Calculated properties

DD-RSH-CAM gives a Pt atom occupying a Mg lattice site (PtMg) in ordered Mg0.5Zn0.5Se [#115] (ordered alloy) a nearest-neighbour distance dNN of Pt (neighbour: Se), charge +2 of 2.41 Å, a Pt dopant offset from the lattice site at q = +2 of 0.04 Å, a nearest-neighbour distance dNN of Pt (neighbour: Se), charge +1 of 2.47 Å, a Pt dopant offset from the lattice site at q = +1 of 0.01 Å, a nearest-neighbour distance dNN of Pt (neighbour: Se), charge 0 of 2.49 Å and a Pt dopant offset from the lattice site at q = 0 of 0.19 Å.

DD-RSH-CAM predicts that Pt on Ge's site in cristobalite-like GeSe2 [I-42d] has a nearest-neighbour distance dNN of Pt (neighbour: Se), charge -2 of 2.44 Å, a Pt dopant offset from the lattice site at q = -2 of 0.03 Å, a nearest-neighbour distance dNN of Pt (neighbour: Se), charge -3 of 2.43 Å, a Pt dopant offset from the lattice site at q = -3 of 0.62 Å, a nearest-neighbour distance dNN of Pt (neighbour: Se), charge -4 of 2.45 Å and a Pt dopant offset from the lattice site at q = -4 of 0.81 Å.